Calculated properties

DFT-r2SCAN gives BaGa₂ in #74 a shortest Ga–Ga bond length of 2.76 Å and a nearest-neighbour Ba–Ga distance of 3.29 Å.